triclinic C10H12N2O (space group P-1, no. 2) by r²SCAN+rVV10 -> C 2p orbital occupancy per atom 2.9, VBM-referenced center of mass of the occupied C 2p partial DOS -4.88 eV, H 1s orbital occupancy per atom 0.7, VBM-referenced center of mass of the occupied H 1s partial DOS -5.73 eV, O 2p orbital occupancy per atom 4.7, VBM-referenced center of mass of the occupied O 2p partial DOS -3.33 eV
tetragonal Pd8Co (space group I4/mmm, no. 139) by r2SCAN -> nearest-neighbour spacing d(Pd–Pd) 2.69 Å, minimum cobalt–palladium bond distance d_min 2.72 Å
La3NiPd3 (space group Imm2) by r2SCAN -> Pd 4d orbital occupancy per atom 9.2, occupied Pd 4d band centre relative to EF -3.35 eV
monoclinic Pb3Po2Br2 (space group C2/m, no. 12) by r²SCAN+rVV10 -> E above hull 47 meV/atom, cohesive energy 3.05 eV per atom, mass density 7.74 g/cc, ΔEf with SOC -0.494 eV per atom
CoAl3 (space group P63/mmc) by r2SCAN -> reflectance at 450 nm 48 %, reflectance at 550 nm 49 %, reflectance at 633 nm 50 %, reflectance at 650 nm 51 %
rhombohedral Np3YTl4Se8 (space group R-3m, no. 166) by r²SCAN+rVV10 -> size of the spin moment per neptunium atom with spin-orbit interaction included 3.58 μ_B, total spin magnetization with SOC 11.63 μB per formula unit
orthorhombic InKSe (space group Cmcm, no. 63) by r²SCAN+rVV10 -> minimum indium–selenium bond distance d_min 2.74 Å, minimum potassium–selenium bond distance d_min 3.31 Å
orthorhombic TaSc4N5 (space group Immm, no. 71) by r2SCAN -> minimum tantalum–nitrogen bond distance d_min 2.19 Å, minimum scandium–nitrogen bond distance d_min 2.22 Å